Calculated properties

With HSEsol+SOC, we obtain for Sc3GaO (space group Cmcm, no. 63) a calculated bandgap energy of 0.00 eV.

Calculations on Sr3Ca4 (space group I4/mmm) with HISS yield a density of states within about 0.4 eV of the Fermi energy of 1.018 states/eV per atom.

Calculations on the (1 0 0) Cd2HgTe3 surface (space group Pmn2_1, no. 31) (9.2 Å thick film) with SevenNet-l3i5 (machine-learned potential) yield a surface energy per unit area of 0.14 J/m².

Calculations on a sheet of Hf2NbTe2 (space group I4/mmm) (3 layers) with rev-vdW-DF2 (remark: doubtful) yield a density of states within about 0.2 eV of the Fermi energy of 0.518 states/eV per atom.

With GGA-PBEsol, we obtain for the (0 1 0) SrMg5In6 surface (space group Cmmm, no. 65) (14.2 Å thick film) a WF of 3.83 eV.

Calculations on the (1 1 0) Zr3Au surface (space group P4/mmm, no. 123) (11.3 Å thick film) with HSE (remark: doubtful: it includes the strain energy of another functional's geometry) yield a surface energy per unit area of 1.69 J/m².

With r²SCAN, we obtain for Sr5CaSe6 (space group P-62m, no. 189) a V/N of 30.3 Å³/atom.

With r²SCAN, we obtain for a neutral Mg-on-Th antisite in Mg2Th (space group Fd-3m) (24-atom cell) an average outward breathing displacement of the defect's nearest neighbours of -0.003 Å and a maximum change in position of a host atom of 0.018 Å.